NaCd$_{2}$GaSe$_{3}$S (Cm, monoclinic) was studied in r²SCAN, where its lattice parameter a equals 8.920 Å, its cell parameter along the b axis equals 8.835 Å, its c-axis lattice parameter equals 6.982 Å, its density ρ equals 4.537 g cm⁻³, its average distance from each atom to its closest neighbor equals 2.454 Å and its β (conventional cell) equals 128.7 degrees. Mg$_{2}$PtAg (Fm$\bar{3}$m, cubic) was studied in r²SCAN, where its density ρ equals 8.805 g cm⁻³, its average distance from each atom to its closest neighbor equals 2.782 Å, its lattice parameter a equals 6.425 Å and its average distance from the Ag site to its 12 nearest neighbors equals 2.926 Å. Within SevenNet-0 (machine-learned potential), Zr$_{2}$W$_{3}$Al (R$\bar{3}$m, rhombohedral) is found to have a single-crystal elastic constant C44 of 40.24 GPa, a Poisson's ratio from the Hill-averaged bulk and shear moduli of 0.385, an aggregate compressional wave velocity V$_{P}$ of 4.719 km s⁻¹, a v$_{t}$ (polycrystal) of 2.041 km s⁻¹ and a Debye temperature from elastic constants of 259.2 K. W5Mo4 (I4/mmm) was studied in r2SCAN+SOC, where its electronic DOS in a window of about ±0.2 eV centered on the Fermi energy equals 0.438 states/eV per atom. Within PBEsol, Y$_{6}$In$_{3}$PN$_{2}$ (C2/m, monoclinic) (remark: without LO-TO splitting) is found to have a highest Γ-point phonon frequency of 386 cm-1. Mg$_{2}$SeTe (P3m1, trigonal) was studied in PBE0+SOC, where its calculated band gap equals 3.02 eV. Pb$_{4}$HgSTe$_{4}$ (R3m, rhombohedral) was studied in PBEsol, where its density ρ equals 8.583 g cm⁻³, its average distance from each atom to its closest neighbor equals 3.084 Å, its lattice parameter a equals 4.428 Å, its c-axis lattice parameter equals 53.73 Å and its average distance from the Hg site to its 6 nearest neighbors equals 3.038 Å. Na$_{2}$CaPbBr$_{6}$ (R3, rhombohedral) was studied in LC-ωPBE+SOC, where its calculated direct gap E$_{g}$,dir equals 8.814 eV, its shear modulus (VRH average) equals 8.22 GPa, its VRH Young's modulus equals 21.85 GPa, its single-crystal elastic constant C11 equals 30.90 GPa, its single-crystal elastic constant C12 equals 16.34 GPa and its single-crystal elastic constant C13 equals 16.87 GPa.